Simulation summary

formula & symmetry & theory & result \\
\hline
BiVO4 & P21/c & r²SCAN & net moment 0.0 μB/atom \\
Co$_7$Ge$_2$(10-1) slab & P2$_1$/m & r²SCAN & surface energy 1.6 J/m2 \\
ZnSnP$_2$ & Cm & r²SCAN & shear modulus 43 GPa; Young's modulus 109 GPa \\
AlGeTe & P3m1 & r²SCAN & electronic permittivity by r2SCAN 12.59 \\